Computed values

When gaseous ZrS2⁻ (doublet, anion of: zirconium disulfide) is calculated with ωB97X-D3(BJ), the zero-point energy is 0.070 eV. When gaseous IrCp(CO)(PH3) (name: carbonyl(cyclopentadienyl)(phosphine)iridium) is calculated with ωB97X-D3(BJ), the zero-point energy is 3.341 eV. We ran ωB97X-D3(BJ) on gaseous MnCpF (name: (cyclopentadienyl)fluoromanganese) and found that its zero-point energy is 2.322 eV. We ran ωB97X-D3(BJ) on gaseous SnHCl2⁻ (singlet, anion of: dichlorohydridotin) and found that its zero-point energy is 0.214 eV. When gaseous AlCl2(OSiMe3)⁻ (doublet, anion of: dichloro(trimethylsiloxo)aluminium) is calculated with ωB97X-D3(BJ), the zero-point energy is 3.231 eV. When gaseous Zn(allyl)2 (name: bis(allyl)zinc) is calculated with ωB97X-D3(BJ), the zero-point energy is 3.802 eV. When gaseous ZnMePh⁺ (doublet, cation of: methyl(phenyl)zinc) is calculated with ωB97X-D3(BJ), the zero-point energy is 3.394 eV. When gaseous SeF⁺ (triplet, cation of: selenium monofluoride) is calculated with ωB97X-D3(BJ), the zero-point energy is 0.053 eV and the harmonic frequency is 855 cm^-1. When gaseous SnCl3(OPh) (name: trichloro(phenoxo)tin) is calculated with ωB97X-D3(BJ), the zero-point energy is 2.704 eV. We ran ωB97X-D3(BJ) on gaseous ReI⁻ (sextet, anion of: rhenium monoiodide) and found that its zero-point energy is 0.008 eV and its harmonic frequency is 128 cm^-1. When gaseous C6F14 (name: perfluorohexane) is calculated with ωB97X-D3(BJ), the zero-point energy is 2.177 eV. We ran ωB97X-D3(BJ) on gaseous RhF2(NH2) (name: amidodifluororhodium) (remark: a ground state's spin is unsure) and found that its zero-point energy is 0.790 eV, its lowest harmonic vibrational wavenumber is 120 cm^-1 and its maximum harmonic wavenumber ν̃_max is 3678 cm^-1.